Calculated properties

Compound, System, Method, Remark, Result
α-cristobalite SiO2(101) slab terminated with F at an areal density of 4.9 nm⁻², "etch step (*O)2SiF2 + CF3(g) → (*O)SiF2(CF3) + *O• (CF3• breaking the Si-O back bond, from the Si side; once the site has reacted with 1 HF), simulation box with 1.63 nm² in-plane area", rev-vdW-DF2//r2SCAN+rVV10, not checked against measurements, pre-reaction adsorption energy (negative = favorable) -0.16 eV; reaction energy from separated reactants to product 2.05 eV
Ge(111) surface with each topmost Ge atom bonded to one H atom, "etch step (*Ge)SiBr3 + HF(g) → *GeH + SiBr3F(g) (HF breaking the last Si-Ge back bond), simulation box with 1.25 nm² in-plane area", RPBE//r2SCAN+rVV10, not checked against measurements, "pre-reaction adsorption energy (negative = favorable) 0.00 eV; ΔE (separated reactants → separated products) -1.24 eV; reaction energy ΔEr (free reactants to adsorbed products, desorption excluded) -1.07 eV; energy required to desorb the volatile reaction product -0.18 eV"